Calculations on a surface Ni atom (bonded to H, 6 Al and 4 Ni, and to Al of the adsorbate; 0.1 Å above the adsorbate-free surface's top heavy atom; one of 2 alike) beside intact adsorbed AlH3(NMe3) on bare NiAl(110) (coverage 1.08 per nm²) with RPBE ΔSCF on r2SCAN+rVV10 geometries (remark: its lab check passed, but had no case like this) yield a Ni 2p3/2 binding energy (referenced to the Fermi level, calibrated to one measured line) of 853.21 eV and a Ni 2p3/2 binding energy shift relative to the substrate peak of 0.33 eV.